DFT results

Y₃SbO₆ (C2/c, monoclinic) by DFT-HSE06 → net spin moment 0.00 μ_B/atom
Co₄Al₅Si(11-20) surface (P3m1, trigonal) by DFT-r2SCAN → WF 4.67 eV